1. freestanding (001)-oriented HfO2 thin film 6 cation layers thick, cut from the ferroelectric orthorhombic Pca2_1 phase, c as the polar axis, biaxial strain of +3%, OH⁻/H⁺ adsorbed on the positive/negative polar surfaces, 1 each per 28 Å²: LDA on r2SCAN+rVV10 geometries (remark: not checked against measurements; sensitive to the arrangement of H) E_vac(P+ face) − E_vac(P− face) 0.56 eV
2. freestanding (011)-oriented Hf0.5Zr0.5O2 thin film 4 cation layers thick, cut from the ferroelectric orthorhombic Pca2_1 phase, [001] polar axis, Hf and Zr on alternating atomic planes, pristine surfaces: r2SCAN on r2SCAN+rVV10 geometries (remark: not checked against measurements; it may have no barrier to the lower form; only metastable) E_vac(P+ face) − E_vac(P− face) -0.50 eV